Simulation summary

crystal & method & distance to the nearest O atom (at the easiest hop's saddle) [Å] & height above the clean surface's outermost atom (at the easiest hop's saddle) [Å] & Bader charge (at the easiest hop's saddle) [e] & magnitude of its Hirshfeld spin moment (at the easiest hop's saddle) [μB] \\
\hline
a single Na adatom on bare anatase TiO2(101) & r²SCAN+rVV10 & 2.16 & 1.44 & 0.93 & 0.00 \\